Calculated properties

## Rb2P2MnS6 in P21/c, (010) surface, 18.3 Å thick layer
LDA results
remark: doubtful: it includes the strain energy of another functional's geometry
surface formation energy: 0.19 J m⁻²

## zinc diarsenide in P43212, (001) surface, 4.8 Å thick layer
SCAN+rVV10 results
remark: doubtful: it includes the strain energy of another functional's geometry
surface formation energy: 0.53 J m⁻²

## LaCuHf2N4 in Cmcm
SOGGA11 results
theoretical largest eigenvalue gap in the neighborhood of the Fermi level: 0.416 eV
theoretical electronic gap between occupied and empty levels: 0.416 eV

## Cd2MgZnO4 in P1
MACE-MPA-0 (machine-learned potential) results
isotropic aggregate VS: 2.311 km s⁻¹
elastic Debye temperature θD: 318.5 K

## Zr5Ga3O in P63/mcm, Pb on the Zr site (17-fold site), 1 in every 20 substituted
PET-OMAD-S (machine-learned potential) results
substitution energy: 2.18 eV

## indium monoarsenide in P42/mnm, (001) surface, 8.6 Å thick layer
HSE06 results
mean nearest-neighbour distance: 2.593 Å
film thickness (nucleus to nucleus): 6.944 Å
separation of the closest pair of atoms: 2.573 Å

## YZr2Cu9 in R-3m, neutral Cu vacancy (site 1 of 3), 36-atom cell
PBEsol results
D(E) averaged from about 0.4 eV below to about 0.4 eV above EF: 0.855 states/eV per atom

## PrAgSb2 in P4/nmm
r2SCAN results
remark: doubtful: it includes the strain energy of another functional's geometry
ΔHf: -0.83 eV per atom

## RbNbS3 in Cmc21, (010) surface, 18.2 Å thick layer
HSEsol results
theoretical electronic band gap: 0.37 eV

## YInGeS4 in P21, Br on the S site (site 1 of 4), 1 in every 16 substituted
BLYP results
net spin magnetisation per cell: 1 Bohr magnetons
highest spin magnetic moment among all atomic sites: 0.289 Bohr magnetons

## La2Pt4Ga3Al in P-4m2, Ba on the La site, 1 in every 8 substituted
r2SCAN+SOC results
remark: doubtful: it includes the strain energy of another functional's geometry
substitution energy: 1.31 eV

## Ag2TlAlS4 in I-4
r2SCAN results
a-axis lattice constant: 5.829 Å
lattice parameter c: 10.99 Å
theoretical density: 5.117 g cm⁻³
mean nearest-neighbour distance: 2.372 Å
average nearest-neighbor distance around Ag (CN = 4): 2.557 Å